MgZn₅O₆ (P31m, No. 157) was studied in PBE, where its orientationally averaged effective hole mass (harmonic average) equals 0.590 mₑ, its Hill shear modulus equals 41.67 GPa, its Hill-averaged Young's modulus equals 112.7 GPa, its ΔE_mix vs. P63mc ZnO and P63mc MgO equals -4.083 meV/atom, its ν_VRH equals 0.352 and its longitudinal sound speed in the polycrystalline material equals 6.038 km s⁻¹.